Crystal, Symmetry, Case, Functional, Remark, Result, lab value
Ta2PdO6, "P42/mnm, no. 136", -, PET-OMat-S (machine-learned potential), without LO-TO splitting, top zone-centre optical mode 845 cm-1, -
TlZn2Nb, "P4/mmm, no. 123", -, WC, -, average DOS within approximately ±0.2 eV of the Fermi level 0.255 states/eV per atom; average Fermi velocity 6.334 10⁵ m/s, -
CHCl3, "P63, no. 173", P = 3 GPa, TASK, -, effective mass of electrons 1.83 m0, -
SrPt2P2, I4/mmm, -, hybrid DFT (HSE06), -, calculated band-gap energy 0.0 eV, -
C2H12B2N2, P21/c, at 2 GPa, HSE06+D3, -, calculated lowest direct band-gap energy E_dir 7.911 eV, -
Sc6TeO4, C2/m, -, hybrid DFT (HSE06), -, calculated band-gap energy 0.0 eV, -
Sb2Te3, R-3c, -, AK13, -, calculated band-gap energy 0.0 eV, "Sb2Te3 (tetradymite, R-3m): band gap 0.3 eV (298 K)"
HfCe2O6, "P-3m1, no. 164", -, B3LYP, -, calculated lowest direct band-gap energy E_dir 3.430 eV, -
cubic perovskite ZrBaO3, -, -, DFT (PBEsol), -, crystallographic density Dx 6.277 g/cc; ⟨dNN⟩ 2.264 Å; unit-cell parameter a 4.182 Å; ⟨d⟩ from the Zr site to its 6 NNs 2.091 Å, "density 6.26 g/cm³ (pycnometry), a = 4.17 Å (perovskite)"
NbGaO4, "P1, no. 1", "P1-type order, 65% pairs of dissimilar atoms", MACE-MPA-0 (machine-learned potential), -, ΔEf -2.4 eV per atom, -
Al2Sr3O6, "I4/mmm, no. 139", "biaxial ε∥ = +2.4%, (100) plane", SevenNet-0 (machine-learned potential), -, E_strain 7.602 meV/atom; average in-plane stress (tensile positive) 3.677 GPa, -
Cd2STe, "R3m, no. 160", "R3m-type order, 12% pairs of dissimilar atoms", DFT (r2SCAN), -, ΔEf -0.6 eV per atom, -
PbSnIn2Au8Sb4, "Cmmm, no. 65", +4.5% shear deformation between [100] and [010], DFT (r2SCAN), -, ⟨dNN⟩ 2.825 Å; minimum first-shell distance around In 2.779 Å; longest In bond length in the first coordination shell 2.869 Å, -
CH7Ga3O, "P-1, no. 2", -, rVV10, without LO-TO splitting, top zone-centre optical mode 2078 cm-1, -
Ir2RhCo4Ni, P4/mmm, -, DFT (r2SCAN), -, magnetic moment 1.5 μB/atom, -
Al3InSb3As, "P3m1, no. 156", "biaxial ε∥ = -1%, (11-20) plane", DFT (r2SCAN), -, (11-20) out-of-plane strain 0.682 %, -